Compound; Space group; Case; Theory; Remark; Result
TiVGe2Si2; F222; (110) surface, 4.1 Å film; DFT (r2SCAN); -; average DOS within approximately ±0.2 eV of the Fermi level 0.463 states/eV per atom
ordered Na0.75Li0.25BO2; P1; -; DFT-PBEsol; -; "mass per unit volume 2.095 g/cm3; mean nearest-neighbor separation 1.559 Å; a 4.457 Å; b-axis length 6.013 Å; c lattice constant 7.698 Å; mean bond length at the Li site for 4-fold coordination 2.090 Å"
In2AlP2As; P3m1; -; SevenNet-0 (machine-learned potential); -; volume per atom 25 Å³ per atom
Sn2ZnO3; P2_1/m; sheet, 1 layer; PBE+D3(BJ); -; electron affinity (EA) 2.9 eV
YIr2Si2(100) surface; I4/mmm; 8.0 Å film; PET-OMat-S (machine-learned potential); -; E_surf 2.0 J m⁻²
ordered AlAs0.25P0.75; P-43m; -; revPBE+D3(BJ); doubtful; "average high-frequency dielectric constant 8.236; long-wavelength refractive index n_∞ averaged over polarisation directions 2.870"
AlBNSb(11-20) surface; R3m; 8.5 Å film; DFT-PBEsol; -; average DOS within approximately ±0.2 eV of the Fermi level 0.128 states/eV per atom
SrGe2(11-20) surface; P-3m1; 6.2 Å film; DFT (r2SCAN); doubtful: the cell may not be fully relaxed; geometric slab thickness excluding atomic radii 4.525 Å